Simulation summary

PBEsol run on Zn2SSe [P63mc] finished: calculated largest energy gap near the Fermi level = 1.427 eV, calculated HOMO-LUMO gap = 1.427 eV
PBE run on Ge₂Si [C2/m, monoclinic], +0.5% in-plane biaxial strain, (001)-oriented (pseudocubic {311}) finished: calculated largest energy gap near the Fermi level = 0.534 eV, calculated HOMO-LUMO gap = 0.534 eV